Cu in Fm-3m, cubic, (100) cleavage through a layer of substitutional Cr on Cu sites, 3.92 Cr per nm² or 1 per 4 primitive cells of the plane, neutral cell, cut between atomic planes 1.79 Å apart by PBEsol on rescaled r²SCAN geometries (remark: the same calculation in r2SCAN missed its lab check) -> relaxed ΔW_sep per Cr atom (bulk-to-surface E_seg, negative if embrittling) 0.11 eV, relaxed (W_sep − W_sep,pure)/W_sep,pure 1.8 %
TiN in Fm-3m, open step along [11-2] on the Ti-ended (111) surface, unreconstructed, one layer high, from the vicinal (153) surface with terraces 4.5 Å wide, lowest-energy edge termination in PBEsol at midway chemical potentials, whose least coordinated atom is Ti with 3 neighbours, with 1 more N atom per period than the crystal and its terraces would have, for the N atom with 5 neighbours within 2.53 Å by PBEsol -> outward relaxation perpendicular to the vicinal surface relative to the bulk-terminated position 0.08 angstrom, mean signed deviation of bond lengths from their bulk values -1.0 %
C3≡Si• dangling bond near the SiO2/4H-SiC polar-face interfaces, model 3, 0.6 Å into the 4H-SiC from interface 1, the Si face, (0001), of 4H-SiC against SiO2, total charge 0, reaction: Si• + HCl → Si-Cl + H by HSE06 (remark: one path at one site in one model; the released atom ends up bonded, not free; not checked against measurements) -> Ea,fwd 0.57 eV, activation energy for the reverse reaction, Ea,r 2.94 eV, energy change of the reaction (products minus reactants) -2.37 eV
bilayer of PtSSe (Se-Pt-S from the bottom) on GaS sliding from AbbA BaC to AbbA CbA stacking, sites lettered from the bottom, anions in capitals, strained to a common lattice by rev-vdW-DF2 (remark: not checked against measurements) -> a-axis lattice constant 3.614 angstrom, change in the potential step ΔV = V(vacuum above) − V(vacuum below) -66.1 mV, reversible 2D polarisation P⊥ (half the absolute change in perpendicular dipole moment per unit area) 0.293 pC/m
amorphous oxide with a metal composition of In:Ga:Zn = 2:3:1, O atom (neighbours Ga at 1.99 Å (which has 5 O), Ga at 2.01 Å (6 O), In at 2.17 Å (5 O), In at 2.49 Å (6 O); 2.28 Å from the defect) at an O vacancy with one H 2.3 Å away (charge 0; as H on metal; the missing O was bonded to 2 In and 1 Ga; the metals nearest to the vacant site are Ga at 1.6 Å, In at 1.9 Å, In at 3.3 Å, In at 3.4 Å and Ga at 3.6 Å) by LAK on r²SCAN geometries (remark: not checked against measurements; a learned potential made the glass; this form is never the stable one in HSE06) -> one-third of the trace of the ¹⁷O hyperfine tensor -56.0 MHz, smallest-magnitude principal value of the ¹⁷O hyperfine tensor -41.9 MHz, ¹⁷O hyperfine coupling Ayy (intermediate-magnitude principal value) -42.5 MHz, ¹⁷O hyperfine coupling Azz (largest-magnitude principal value) -83.6 MHz
ordered Sc0.125Al0.875N in Cm, monoclinic, manganese at the aluminum position, an ordered alloy, on the 2a site with 4 N neighbours at a mean 1.91 Å, with the pure elements as reservoirs by r²SCAN with HSE06 band edges (remark: not checked against measurements) -> formation energy (EF = Eg/2) 2.83 eV, lowest-formation-energy charge state at midgap -1 e
HfSiO4 in I41/amd, Al on Si's site next to Si on Hf's site, charge -2, spin 1/2, about C1 symmetry, nucleus: Si with 3 O at 1.67 to 1.77 Å, part of the defect and with the most spin by DD-PBE0 on HSE06 geometries (remark: the isotropic part lacks core polarization) -> A_iso(²⁹Si) -2417 MHz, anisotropic ²⁹Si hyperfine constant b (A∥ = a + 2b) -54.3 MHz
reaction Ir(hfac)(CO)2(g) + 5/2 H2(g) → Ir(s) + 2 CF3CHO(g) + 2 CO(g) + CH4(g), hfac: hexafluoroacetylacetonate by ωB97M-V with measured sublimation enthalpies (remark: this method missed its lab check) -> reaction enthalpy ΔH at T = 298 K 0.21 eV
GaP, magnesium-vacancy pair (Mg(Ga)–Va(P)), charge +1, spin 1/2, about C3v symmetry, nucleus: P with 4 Ga at 2.36 to 2.37 Å, 5.78 Å from the atom with the most spin, mean of 3 alike by r²SCAN on HSE06 geometries (remark: this charge is never the stable one; the isotropic part lacks core polarization) -> isotropic component of the phosphorus-31 hyperfine tensor 10.8 MHz, ³¹P dipolar HFC A_dip (A∥ = A_iso + 2A_dip) 3.09 MHz
amorphous oxide with a metal composition of In:Ga:Zn = 1:3:6, O atom (bonded to 4 Zn; 2.52 Å from the defect) at an O vacancy (charge 0; the missing O was bonded to 1 Ga and 2 Zn; nearest metals Zn at 1.3 Å, Ga at 1.6 Å, Ga at 2.8 Å, Zn at 2.9 Å and Zn at 3.4 Å) by r2SCAN (remark: not checked against measurements; a learned potential made the glass; with the core hole its sign may differ) -> O 1s binding energy shift in the initial-state approximation, relative to the O mean in the pristine film -0.08 eV, initial-state oxygen 1s core-electron binding energy minus that of the same atom without the defect -0.08 eV
GaN, indium-lithium pair (In(Ga)–Li(Ga)), charge -1, spin 1/2, about Cs symmetry, nucleus: Ga with 4 N at 1.93 to 1.96 Å, 1.94 Å from the atom with the most spin, mean of 2 alike by DD-PBE0 on HSE06 geometries -> ⁶⁹Ga quadrupole coupling constant 15.2 MHz, Voronoi spin population of the atom -0.005 electrons
intermediate in the gas-phase exchange of ligands between CoCl2 and Al(C2H5)3 to give Co(C2H5)Cl and Al(C2H5)2Cl, quartet, with both the old and the new bonds by ωB97X-D3(BJ) -> entropy relative to the separated reactants at 298 K and 1 bar -163.5 J/(mol K), r(Co–Al) for the extra bond linking the two reactants 2.40 angstrom, Mayer bond index of the additional Co–Al bond joining the two reactants 0.22, r(Co–C) for the extra bond linking the two reactants 2.28 angstrom, Mayer bond index of the additional Co–C bond joining the two reactants 0.40, net Hirshfeld charge on the first reactant moiety -0.14 e